DFT results

We ran PBE on TiSiO4 [No. 65] and found that its hole eff. mass (directional harmonic avg.) is 1.938 m0.